Computed values

DFT (r2SCAN) predicts that tetragonal ZnGa₂SnP₄ [I4̄2m] (temperature: 500) has a lattice thermal conductivity along c at 500 K by the Boltzmann equation in r2SCAN of 26.06 W/(m K).
r²SCAN+rVV10 gives B3 BeSe (temperature: 500) a lattice thermal conductivity along c at 500 K by the Boltzmann equation in r2SCAN of 65.19 W/(m K).
DFT (r2SCAN) gives monoclinic LiBe₂AlS₄ [Pc] (temperature: 500) a lattice thermal conductivity along c at 500 K by the Boltzmann equation in r2SCAN of 14.14 W/(m K).